Computed values

crystal & space group & method & bulk modulus B0 [GPa] \\
\hline
AlMn3Ir4 & Im-3m, cubic & MACE-MPA-0 (machine-learned potential) & 251 \\
ZnGeSi2O7 & C2, monoclinic & rigid-ion Morse (force field) & 179 \\
ZnMgSiO4 & I212121, orthorhombic & rigid-ion Morse (force field) & 130 \\
IrMnTi2 & P4/mmm, tetragonal & GGA-PBE & 211 \\